{"formula": "the reaction Ru(PhEt)(chd)* → Ru(cyclo[CH2CHCHCHCHCH])(PhEt)* + H* on Ru(10-15) precovered with 11.8 H per nm²", "case": "1.69 nm² cell, PhEt: ethylbenzene, chd: 1,3-cyclohexadiene", "xc": "RPBE//rev-vdW-DF2", "remark": "an adsorbate's ring lies on the surface, and has nearly left its metal; the barrier may be too low, as DFT didn't follow the whole path", "activation energy from the adsorbed reactant [eV]": 0.55}
{"formula": "CoSi (cobalt monosilicide)", "sg": "P2_13, #198", "case": "B20 structure, [100] uniaxial tensile loading, lateral stresses relaxed to zero", "xc": "r²SCAN", "volume change at 30% tensile strain [%]": 16.3}
{"formula": "hydroxylated monoclinic HfO2(-111), with 2.3 terminal OH and 2.3 bridging OH per nm²", "case": "C atom (bonded to 3 H and Al, and to Hf of the surface) of intact adsorbed AlHMe2, coverage 0.76 per nm²", "xc": "PBEsol ΔSCF on r2SCAN+rVV10 geometries", "remark": "its lab check passed, but had no case like this; a bond of the surface opens", "C 1s binding energy (referenced to the vacuum level of the adsorbate-free surface, calibrated to one measured line) [eV]": 288.32}
{"formula": "TiN(100), initially bare, with N swapped for 2 O at 5.6 nm⁻²", "case": "recoil ejection of TiO from the surface, kick along the outward normal to the group TiO as a whole with ligands that it shared with its neighbours, which has 1 Ti-N, 3 Ti-O and 1 O-Ti bonds to the surface and whose Ti is outermost, 0.71 nm² cell at 0 K, one trajectory after a recoil of 13.4 eV", "xc": "r2SCAN molecular dynamics", "Δr_max of the slab atoms as the ejected TiO comes clear [Å]": 0.89}
{"formula": "a-ZnSnO3", "case": "reaction Zn-O + NH3 → Zn-NH2 + H-O of one molecule with one Zn-O bond, Zn–O scission at a site chosen as representative, 2.1 Å bond, target Zn bound to 6 O, leaving-group O shared by 3 Zn and 1 Sn at 89°, 107° and 148° to the cleaved bond", "xc": "PBE0-D3(BJ) on r2SCAN+rVV10 geometries", "remark": "not checked against measurements; a learned potential made the glass; other bonds change too; the search is unsure in glasses with a metal; the energy may include a settling of the glass", "initial-state energy (molecule next to the bond) referenced to the free gas and the bare glass [eV]": 1.00}
{"formula": "near-interfacial V_O defect with one H atom added, a-HfO2 on a-Al2O3", "case": "0.9 Å from interface 1 on the amorphous Al2O3 side", "xc": "HSE06", "remark": "one site in one model; a metastable level; includes a wider rearrangement of the stack; this method missed its lab check", "(0/-1) charge transition level above the VBM of amorphous HfO2 [eV]": 3.98}
{"formula": "non-crystalline SiO2 layer over a non-crystalline InGaZnO4 underlayer", "case": "O atom (bonded to 1 Si at 1.63 Å and 2 In at 2.10 to 2.47 Å; 2.9 Å from the defect's centre; 1.5 Å into the amorphous InGaZnO4 from the interface) at an O vacancy with added N (charge 0; spin moment 1 μB; 1.3 Å into the amorphous InGaZnO4 from the interface) in a stack", "xc": "r2SCAN ΔSCF on HSE06 geometries", "remark": "atoms' shifts narrowly missed their lab check; one small model of the interface; the mean of any spin-split line", "EB(O 1s, with defect) − EB(O 1s, same atom without defect) [eV]": -0.25}
{"formula": "amorphous In-Zn oxide (In:Zn = 5:1)", "case": "O atom (bonded to 4 In; 3.66 Å from the defect) at interstitial H (charge -1; as H on metal; nearest metals In at 1.8 Å, In at 2.2 Å, In at 2.8 Å, In at 3.0 Å and In at 3.3 Å)", "xc": "r²SCAN", "remark": "not checked against measurements; a learned potential made the glass; the structure isn't a minimum in HSE06; usually not the lowest form at this charge; without the cell's charged background, about 0.2 eV higher per unit of positive charge; with the core hole its sign may differ", "O 1s binding energy shift in the initial-state approximation, relative to the O mean in the pristine film [eV]": 0.18, "change in the atom's initial-state O 1s binding energy on introducing the defect [eV]": 0.01}
{"formula": "Al(CH3CH(CH2)CH3)I adsorbed on Al-terminated D023-ZrAl3(110)", "xc": "r2SCAN+rVV10//rev-vdW-DF2", "remark": "the same calculation in rev-vdW-DF2 missed its lab check", "reaction energy to form it from solid aluminum and gaseous CH4, HI and H2 [eV]": 0.29}
{"formula": "Si3Ge (P-4m2) with N on 2.08% of the Ge sites (2.5×10²⁰ cm⁻³)", "case": "ordered alloy, periodic array of neutral dopants, at the undoped r2SCAN lattice, site symmetry m", "xc": "r²SCAN", "remark": "not checked against measurements; another form is close in energy, and other methods may prefer it", "mean N nearest-neighbour bond length [Å]": 2.171, "shortest N nearest-neighbor distance [Å]": 1.846, "d_max(N–NN) [Å]": 3.146, "off-site displacement of the nitrogen atom [Å]": 0.59, "M_tot per dopant [μB]": 1, "avg. NN bond length of the replaced host atom (undoped) [Å]": 2.396}
{"formula": "Zn-doped BAs (F-43m, 6.25% of B sites substituted, 2.3×10²¹ cm⁻³)", "case": "periodic charge-neutral doping, pristine r2SCAN lattice constants, SOC not included", "xc": "HSE06 on r2SCAN geometries", "remark": "not checked against measurements", "shift of the valence band maximum on doping, referenced to the host atomic cores [eV]": 0.474, "valence-band-edge spectral weight after doping [%]": 82, "Zn character of the VBM [%]": 7.1, "CBM shift upon doping, with host-core alignment [eV]": 0.155, "spectral weight retained by the conduction band edge [%]": 95, "percentage contribution of zinc to the conduction band minimum (CBM) [%]": 3.4}
{"formula": "one Cl atom replacing one O atom in amorphous In-Ga-Zn oxide (In:Ga:Zn atomic ratio 4:2:3)", "case": "at an O position whose bonds measured 1.89 and 1.92 Å to Ga and 2.29 and 2.30 Å to In before the defect was created", "xc": "r²SCAN", "remark": "a learned potential made the glass; not checked against measurements; one site in one model; may include the glass's own relaxation", "Fermi level, counted upwards from the conduction band minimum, at which the ion takes two electrons and parts into a neutral O vacancy and a distant ion (charge +1) [eV]": 0.63}
{"formula": "gaseous GaCl2(NMe3)", "case": "name: dichloro(trimethylamine)gallium", "xc": "binary-encounter-Bethe (BEB) theory on G0W0 levels//ωB97X-D3(BJ)", "remark": "not checked against measurements", "8 eV total electron ionisation (EI) cross-section [Å²]": 0.0405, "10 eV total electron ionisation (EI) cross-section [Å²]": 0.319, "12 eV total electron ionisation (EI) cross-section [Å²]": 1.12, "15 eV total electron ionisation (EI) cross-section [Å²]": 3.54, "20 eV total electron ionisation (EI) cross-section [Å²]": 8.29, "30 eV total electron ionisation (EI) cross-section [Å²]": 14.9}
{"formula": "COOH* dissociation into CO* and OH* on the Al/Ru-terminated RuAl(110) surface", "xc": "optB88-vdW//rev-vdW-DF2", "remark": "the same calculation in rev-vdW-DF2 missed its lab check; the saddle is mainly another motion than the bond's breaking", "activation energy from the adsorbed reactant [eV]": 0.43}
{"formula": "zircon (ZrSiO4)", "case": "N(O)–P(Si) complex, in the q = 0 charge state", "xc": "r²SCAN", "Bader charge of one O atom 3.3 Å from the defect center [e]": -1.48, "Bader charge of one O atom 3.4 Å from the defect center [e]": -1.48, "Bader charge of one Zr atom 3.6 Å from the defect center [e]": 2.75, "mean QTAIM charge q(O) of 2 atoms 3.7 Å from the centre of the defect [e]": -1.49, "Bader charge of one Zr atom 3.9 Å from the defect center [e]": 2.75, "Bader charge of one Zr atom 4.0 Å from the defect center [e]": 2.75}
{"formula": "homogeneous gas reaction in which Al(CH3)2Cl and BCl3 swap ligands to yield Al(CH3)Cl2 and BCl2CH3", "xc": "transition-state theory with Eckart tunneling on ωB97M-V//ωB97X-D3(BJ)", "remark": "not checked against measurements", "log10 of the fraction of collisions leading to reaction at 100 °C (high-pressure limit)": -7.5, "log10 of the fraction of collisions leading to reaction at 200 °C (high-pressure limit)": -7.1, "log10 of the fraction of collisions leading to reaction at 300 °C (high-pressure limit)": -6.9, "log10 of the fraction of collisions leading to reaction at 400 °C (high-pressure limit)": -6.6}
{"formula": "Si4O5N2 on Si(001)", "case": "Si atom (bonded to 1 S at 2.13 Å and 3 Si at 2.31 to 2.34 Å; bonded to the added S; 1.3 Å into the Si from the interface) at a Si dangling bond (backed by three Si, a model of the Pb1 centre) with added SH (charge 0; 0.4 Å into the Si from the interface) in a stack", "xc": "r2SCAN ΔSCF on HSE06 geometries", "remark": "atoms' shifts narrowly missed their lab check; one small model of the interface; the frozen core made Si's shifts 12% too large in test molecules", "Si 2p core-level shift relative to the mean binding energy inside defect-free Si [eV]": 0.23}
{"formula": "diamond cubic elemental silicon", "sg": "Fd-3m, #227", "case": "N(Si)–C(i) complex, N↑ − N↓ equivalent to 0 μB at q = +1 and 1 μB at q = 0", "xc": "HSE06", "remark": "such values missed their lab check", "reorganisation energy λ for q = +1, starting at the q = 0 equilibrium geometry [eV]": 0.25, "mean number of phonons emitted (Huang–Rhys factor) on relaxing in charge state +1 from the charge 0 geometry": 9.6, "energy of the effective phonon mode at charge +1, 1D configuration coordinate for the +1/0 transition [meV]": 26, "reorganisation energy λ for q = 0, starting at the q = +1 equilibrium geometry [eV]": 0.16, "mean number of phonons emitted (Huang–Rhys factor) on relaxing in charge state 0 from the charge +1 geometry": 5.6, "energy of the effective phonon mode at charge 0, 1D configuration coordinate for the +1/0 transition [meV]": 29}
{"formula": "β-gallium sesquioxide", "sg": "C2/m, #12", "case": "Zn(Ga)–Zr(Ga) complex, charge +1, spin 1/2, on the Ga site with 4 O at a mean 1.84 Å and the Ga site with 6 O at a mean 2.00 Å, about C1 symmetry, nucleus: Ga with 4 O at 1.81 to 1.90 Å, 1.9 Å from the atom with the most spin", "xc": "HSE06", "remark": "the isotropic part lacks core polarization", "⁶⁹Ga A-tensor eigenvalue of least magnitude [MHz]": -59.6, "intermediate-magnitude principal value of the ⁶⁹Ga hyperfine tensor [MHz]": -61.4, "principal value of A(⁶⁹Ga) with the greatest magnitude [MHz]": -63.3}
{"formula": "MgZnSe2", "sg": "P-4m2", "case": "Be on Mg's site, an ordered alloy, with the pure elements as reservoirs", "xc": "rev-vdW-DF2 with HSE06 band edges", "remark": "not checked against measurements", "energy of defect formation with the Fermi level at the gap centre [eV]": 0.94, "equilibrium charge state for a mid-gap Fermi level [e]": 0.00}
{"formula": "Ga-Zn-O in the amorphous phase (Ga:Zn at. ratio 1:1)", "case": "Ga atom (bonded to 4 O at 1.82 to 1.89 Å) (the higher in coupling of 2 such), quenched sample no. 7, free of defects", "xc": "HSE06 on r2SCAN geometries", "remark": "such values missed their lab check; a learned potential made the glass", "⁷¹Ga C_Q [MHz]": -13.4}
{"formula": "CoCp(CO)2 adsorbed on hydroxylated bixbyite In2O3(111), with 3.4 bridging OH per nm²", "case": "adsorbed as the whole molecule, 0.56 per square nanometre", "xc": "rev-vdW-DF2//r2SCAN+rVV10", "remark": "not checked against measurements; a bond of the surface opens", "adsorbate binding energy Eb (more negative = stronger binding) [eV]": -0.67}
{"formula": "In3AlAs4", "sg": "P-43m", "case": "Te on As's site, an ordered alloy, with the pure elements as reservoirs", "xc": "rev-vdW-DF2 with HSE06 band edges", "remark": "not checked against measurements", "energy of defect formation with the Fermi level at the gap centre [eV]": -0.02, "equilibrium charge state for a mid-gap Fermi level [e]": 1}
{"formula": "amorphous In-Ga-Zn oxide (In:Ga:Zn = 1:1:2)", "case": "O atom (neighbours Ga at 1.85 Å (which has 4 O), Zn at 1.99 Å (3 O), Zn at 2.07 Å (3 O), Zn at 2.10 Å (4 O); 2.45 Å from the defect) at an O vacancy (charge 0; the missing O was bonded to 1 Ga and 3 Zn; nearest metals Ga at 1.4 Å, Zn at 1.7 Å, Zn at 1.7 Å, Zn at 2.3 Å and Zn at 3.3 Å), 1 eV broadening, energy scale calibrated to ZnO's measured peak", "xc": "r2SCAN with half a core hole", "remark": "such values missed their lab check; a learned potential made the glass", "oxygen K-edge XAS onset (0.25 Mb cross-section threshold) [eV]": 531.90, "normalized first moment of the O K-edge XAS spectrum over 528–548 eV [eV]": 538.99, "position of the only O K-edge absorption peak [eV]": 536.6}